| Formula | Space group | Method | Result |
|---|---|---|---|
| BaCo(SeO<sub>3</sub>)<sub>2</sub> | C2/c | r²SCAN+U | atomic volume 16.6 A^3/atom |
| Ba3NiSb2O9 | P-3m1 | r²SCAN+U | calculated a<sub>V</sub> (lowest direct gap) -5.43 eV; relative change in magnetic moment per unit volumetric strain, (dM/M)/(dV/V) -0.01; K 141 GPa |
| Cr3MnRh4 | I4/mmm | r2SCAN | highest spin moment in any atom-centred sphere 3.70 μ_B |
| Ta6AlSn | Pm-3 | r2SCAN | plasma frequency 4.07 eV; square root of the mean-square Fermi velocity 2.81 ×10⁵ m/s; product of resistivity and mean free path 9.04 ×10⁻¹⁶ Ω m² |
| Ba<sub>2</sub>RhZn<sub>3</sub> | Fmmm | r2SCAN | reflectivity (450 nm) 53 %; reflectivity (550 nm) 56 %; reflectivity (633 nm) 57 %; reflectivity (650 nm) 57 % |
| Ba<sub>2</sub>SnGe<sub>2</sub> | Cmmm | r2SCAN | bulk resistivity times mean free path along the axis where the product is largest 35.6 ×10⁻¹⁶ Ω m² |
| Ca<sub>2</sub>Sc<sub>4</sub>Bi<sub>3</sub>O<sub>2</sub> | I4/mmm | r2SCAN | bulk resistivity times mean free path along the axis where the product is largest 516 ×10⁻¹⁶ Ω m² |
| Ni(PF<sub>6</sub>)<sub>2</sub> | P-1 | r²SCAN+U+rVV10 | bulk modulus B 32 GPa |
| Na<sub>2</sub>CoV<sub>2</sub>O<sub>4</sub>F<sub>6</sub>·2H<sub>2</sub>O | P2<sub>1</sub>/c | r²SCAN+U | formation energy from the elements -2.21 eV/atom |
| K<sub>2</sub>HgReCl<sub>8</sub> | P2/m | r²SCAN+rVV10 | Re spin moment magnitude (with SOC) 1.75 μ_B |
| SrMg<sub>2</sub>Hf<sub>2</sub>O<sub>7</sub> | I4/mmm | r²SCAN shifted to the HSE06 gap | index of refraction at 589 nm for light polarized perpendicular to the c-axis 1.92; refractive index n<sub>c</sub> at 589 nm 1.91 |
| K<sub>3</sub>GdAs<sub>2</sub>S<sub>8</sub> | C2/c | HSE06 | calculated E<sub>gap</sub> 2.75 eV |
| SrPdCuAs2 | P4/nmm | r2SCAN | reflectivity (450 nm) 25 %; reflectivity (550 nm) 45 %; reflectivity (633 nm) 58 %; reflectivity (650 nm) 59 % |
| LaGe<sub>5</sub> | Immm | r2SCAN | La 5d orbital occupancy per atom 2.2; band center ε_5d − E<sub>F</sub> of occupied La states -2.82 eV; La 4f orbital occupancy per atom 0.2; band center ε_4f − E<sub>F</sub> of occupied La states -1.32 eV; Ge 4s orbital occupancy per atom 1.4; band center ε_4s − E<sub>F</sub> of occupied Ge states -8.11 eV |
| MgMn<sub>5</sub>O<sub>7</sub>F | R3m | r²SCAN+U | magnetization M 0.00 μB/atom |
| CuZnIn<sub>2</sub> | Amm2 | r2SCAN | EFG tensor eigenvalue V<sub>zz</sub> for Cu 2.14 ×10²¹ V/m²; Cu quadrupolar asymmetry parameter η<sub>Q</sub> 0.19; absolute value of the nuclear quadrupole coupling constant of copper 11.4 MHz; Cu NQR frequency ν<sub>NQR</sub> (highest line) 5.72 MHz; EFG tensor eigenvalue V<sub>zz</sub> for Zn 4.57 ×10²¹ V/m²; Zn quadrupolar asymmetry parameter η<sub>Q</sub> 0.22 |